Calculated properties

- TaNb4C4 (I4/m), (101) surface, ending in Nb over C and Nb: r2SCAN average surface stress (fxx + fyy)/2 (positive in tension) 0.2 N/m
- PrCuIn (101̄0) surface (P6̄2m), top layer Pr, then Cu: r2SCAN average surface stress (fxx + fyy)/2 (positive in tension) 0.8 N/m
- YPtP (0001) surface (P6̄m2), top layer half a layer of Y, then PtP: r2SCAN average surface stress (fxx + fyy)/2 (positive in tension) -0.7 N/m
- Ti₅Si₄ (0 1 0) surface (Pnma), top layer Si, then Ti: r2SCAN average surface stress (fxx + fyy)/2 (positive in tension) 1.1 N/m